{"formula": "Ta₂Nb₅Co₆", "sg": "No. 166", "case": "(101̄1) slab, 4.2 Å thick film", "xc": "r2SCAN meta-GGA", "density of states within about 0.2 eV of the Fermi level [states/eV per atom]": 1.010, "spin polarisation near the Fermi level [%]": -19.54, "largest spin moment on one atom [μB]": 1.423}
{"formula": "Ti₃Co₅Al₂", "sg": "No. 123", "case": "(110) slab, 8.2 Å thick film", "xc": "GGA-PBEsol", "density of states within about 0.2 eV of the Fermi level [states/eV per atom]": 0.600, "spin polarisation near the Fermi level [%]": 5.79, "largest spin moment on one atom [μB]": 0.204}
{"formula": "TiNb₂Mo", "sg": "No. 225", "case": "(110) slab, 4.5 Å thick film", "xc": "DFT-LDA", "density of states within about 0.2 eV of the Fermi level [states/eV per atom]": 1.442}
{"formula": "NbRu₂Fe", "sg": "No. 123", "xc": "optB86b-vdW+SOC", "density of states within about 0.2 eV of the Fermi level [states/eV per atom]": 0.833, "largest spin moment on one atom [μB]": 2.990, "largest orbital moment on one atom, in size [μB]": 0.071}
{"formula": "Zr₃NbAl₂C₂", "sg": "No. 156", "case": "(112̄0) slab, 4.8 Å thick film", "xc": "GGA-PBEsol", "density of states within about 0.2 eV of the Fermi level [states/eV per atom]": 0.712}
{"formula": "Zr2ZnIn", "sg": "P4/mmm", "case": "(110) surface, 6.4 Å film", "xc": "DFT-LDA", "remark": "doubtful", "density of states within about 0.2 eV of the Fermi level [states/eV per atom]": 1.080}
{"formula": "Ba₈ZnGa₂", "sg": "No. 12", "case": "(110) slab, 11.0 Å thick film", "xc": "GGA-PBEsol", "density of states within about 0.2 eV of the Fermi level [states/eV per atom]": 1.198}
{"formula": "Sc4RhGa3", "case": "(110) film, about 9 Å thick, with Al for the outermost Ga", "xc": "r2SCAN meta-GGA", "density of states within about 0.2 eV of the Fermi level [states/eV per atom]": 0.630}
{"formula": "Ta₁₁Nb", "sg": "No. 65", "case": "(010) slab, 20.9 Å thick film", "xc": "r²SCAN+SOC", "density of states within about 0.2 eV of the Fermi level [states/eV per atom]": 1.268}
{"formula": "Hf₄C₂AsS", "sg": "No. 187", "case": "(112̄0) slab, 8.4 Å thick film", "xc": "HSE06 hybrid DFT", "density of states within about 0.2 eV of the Fermi level [states/eV per atom]": 0.354}
{"formula": "CoFe₂Se₄", "sg": "No. 12", "case": "(010) slab, 8.7 Å thick film", "xc": "r2SCAN meta-GGA", "remark": "doubtful", "density of states within about 0.2 eV of the Fermi level [states/eV per atom]": 0.423, "spin polarisation near the Fermi level [%]": -5.27, "largest spin moment on one atom [μB]": 2.695}
{"formula": "CaZn2GaAl", "sg": "I-4m2", "xc": "r²SCAN+SOC", "density of states within about 0.2 eV of the Fermi level [states/eV per atom]": 0.323}
{"formula": "TaRhCoZn", "sg": "No. 119", "case": "(100) slab, 4.0 Å thick film", "xc": "DFT-LDA", "density of states within about 0.2 eV of the Fermi level [states/eV per atom]": 0.797}
{"formula": "Ta₂CN", "sg": "No. 187", "case": "(112̄0) slab, 6.0 Å thick film", "xc": "DFT-LDA", "density of states within about 0.2 eV of the Fermi level [states/eV per atom]": 0.616}
{"formula": "Ta₂PdAl₃", "sg": "No. 194", "case": "(101̄0) slab, 4.5 Å thick film", "xc": "HISS", "density of states within about 0.2 eV of the Fermi level [states/eV per atom]": 0.600}
{"formula": "LaTi₂Ga₄", "sg": "No. 139", "case": "(100) slab, 3.4 Å thick film", "xc": "r²SCAN+SOC", "density of states within about 0.2 eV of the Fermi level [states/eV per atom]": 1.509}
{"formula": "ScGeTe", "sg": "No. 129", "case": "(100) slab, 13.4 Å thick film", "xc": "r²SCAN+SOC", "density of states within about 0.2 eV of the Fermi level [states/eV per atom]": 0.523}
{"formula": "IrSi (iridium monosilicide)", "sg": "No. 14", "case": "(010) slab, 20.5 Å thick film", "xc": "optB88-vdW", "density of states within about 0.2 eV of the Fermi level [states/eV per atom]": 0.199}
{"formula": "AuSn5Sb4", "sg": "I4/mmm", "case": "(100) surface, 8.5 Å film", "xc": "HISS", "remark": "doubtful", "density of states within about 0.2 eV of the Fermi level [states/eV per atom]": 0.336}
{"formula": "Pd8Te", "sg": "I4/mmm", "xc": "rVV10", "density of states within about 0.2 eV of the Fermi level [states/eV per atom]": 1.057}
{"formula": "TaW₂Mo", "sg": "No. 71", "case": "(010) slab, 4.5 Å thick film", "xc": "DFT-LDA", "density of states within about 0.2 eV of the Fermi level [states/eV per atom]": 1.236}
{"formula": "Au₂Ga₂Sn", "sg": "No. 194", "case": "(0001) slab, 6.4 Å thick film", "xc": "r2SCAN meta-GGA", "remark": "doubtful", "density of states within about 0.2 eV of the Fermi level [states/eV per atom]": 0.517}
{"formula": "V₃Cr₅", "sg": "No. 123", "case": "(110) slab, 6.1 Å thick film", "xc": "r2SCAN meta-GGA", "density of states within about 0.2 eV of the Fermi level [states/eV per atom]": 1.204}
{"formula": "Pd₂AsSe", "sg": "No. 14", "case": "(001) slab, 14.2 Å thick film", "xc": "HSE06 hybrid DFT", "density of states within about 0.2 eV of the Fermi level [states/eV per atom]": 0.344}
{"formula": "W4Mo2C3", "sg": "Cm", "case": "(010) surface, 4.5 Å film", "xc": "GGA-PBEsol", "density of states within about 0.2 eV of the Fermi level [states/eV per atom]": 0.895}
{"formula": "HfPdNiAl", "sg": "No. 187", "case": "(112̄0) slab, 4.1 Å thick film", "xc": "DFT-LDA", "density of states within about 0.2 eV of the Fermi level [states/eV per atom]": 0.790}
{"formula": "Y₂Sb", "case": "(001)-oriented film, roughly 8 Å in thickness, outermost Y sites occupied by Lu", "xc": "PBEsol+SOC", "density of states within about 0.2 eV of the Fermi level [states/eV per atom]": 0.815}
{"formula": "Hf₂Co₂In", "sg": "No. 127", "case": "(100) slab, 10.6 Å thick film", "xc": "MS-PBEl", "density of states within about 0.2 eV of the Fermi level [states/eV per atom]": 0.671}
{"formula": "CaPt₂Ga₂", "sg": "No. 139", "case": "(100) slab, 8.2 Å thick film", "xc": "r²SCAN+rVV10", "density of states within about 0.2 eV of the Fermi level [states/eV per atom]": 0.407}
{"formula": "ScAlGe", "sg": "No. 139", "case": "(001) slab, 13.7 Å thick film", "xc": "GGA-PBEsol", "density of states within about 0.2 eV of the Fermi level [states/eV per atom]": 0.466}
{"formula": "BaIrSnGe", "sg": "P4/nmm", "case": "(100) surface, 6.3 Å film", "xc": "GGA-PBEsol", "remark": "doubtful", "density of states within about 0.2 eV of the Fermi level [states/eV per atom]": 0.535}
{"formula": "Sc₃IrGa₅", "sg": "No. 189", "case": "(101̄0) slab, 5.7 Å thick film", "xc": "HISS", "density of states within about 0.2 eV of the Fermi level [states/eV per atom]": 0.710}